With TASK, we obtain for the sulfur-vacancy–fluorine complex near the interface of amorphous-Al2O3-capped monolayer MoS2 (1.5 Å into the monolayer MoS2 from interface 1) (remark: one site in one model; shallow levels aren't counted) an equilibrium charge state at EF = E_VBM of monolayer MoS2 of 1 e and an energetically most favourable defect charge with the Fermi level at the CB edge of a single MoS2 layer of 0.00 e.
Calculations on a near-interface O dangling bond bonded to two Hf for a-HfO2 on 1L-MoS2 (1.4 Å into the amorphous HfO2 from interface 2) with HISS (remark: one site in one model; shallow levels aren't counted) yield an equilibrium charge state at EF = E_VBM of monolayer MoS2 of 1 e and an energetically most favourable defect charge with the Fermi level at the CB edge of a single MoS2 layer of -1 e.